Calculated properties

crystal  space group  case  method  remark  magnetization M [μB per atom]
tetragonal SrMnSi (strontium manganese silicide)  P4/nmm, no. 129  (100) surface, 7.9 Å film  HSE  -  0.99
Sr2Ni3 intermetallic  -  (100) film, about 8 Å thick, with Ba for the outermost Sr  r²SCAN  doubtful: the cell isn't fully relaxed  0.17
NaErO2  R-3m  -  OFR2  -  0.75
Co2PtNi8  C2/m  (100) surface, 12.3 Å film  GGA-PBEsol  -  0.84
TaCo6Al5  Cmmm  -  BEEF-vdW  -  0.20
rhombohedral ZnCuSn2O6 (zinc copper tin oxide)  R3, no. 146  -  HSEsol  -  0.10
Rb2OsCl4Br2  I4/mmm  (100) surface, 10.7 Å film  GGA-PBEsol  -  0.22
orthorhombic TiNbCo2Pt2Al2  C222, no. 21  -  AM05+SOC  -  0.13
tetragonal Co2Pt2Ni3 intermetallic  I4/mmm, no. 139  -  r²SCAN  -  0.94
orthorhombic perovskite NaFeF3  -  (100) surface, 11.3 Å film  HSE  -  0.80
Pd10CdNi  C2/m  -  r2SCAN+rVV10  -  0.30
cubic CmAs  Fm-3m, no. 225  (001) surface, 8.7 Å film  r²SCAN  -  3.50
monoclinic Fe7Ga3 intermetallic  C2/m, no. 12  -  LDA  -  1.62
Fe3PtNi2 intermetallic  -  (110) film, about 7 Å thick (on the ordered crystal's own axes)  HISS  -  1.96
rhombohedral Li2IrCl6 (lithium iridium chloride)  R-3, no. 148  -  rev-vdW-DF2  -  0.10
K2NiF4-type Sr2CrO4  -  (001) surface, 12.6 Å film  r²SCAN  -  0.29